Simulation summary

In4AsP3 [P-43m] by WC (remark: doubtful: it includes the strain energy of another functional's geometry) → mixing energy relative to InP and InAs in the F-43m structure 4.830 meV/atom
In4As3P [P-43m] by r2SCANh (remark: doubtful: it includes the strain energy of another functional's geometry) → mixing energy relative to InP and InAs in the F-43m structure 4.162 meV/atom